First-principles data

We ran r2SCAN on the PdSn$_{3}$/ZnO(000-1) metal-semiconductor junction and found that its interfacial energy per unit area (γ$_{int}$) is 0.95 J/m^2.

We ran HSE06 on the AgInTe$_{2}$(110)/InSb(110) heterojunction (remark: not checked against measurements) and found that its ΔE$_{v}$ (AgInTe$_{2}$ relative to InSb) is -0.42 eV and its ΔE$_{c}$ (AgInTe$_{2}$ relative to InSb) is 0.29 eV.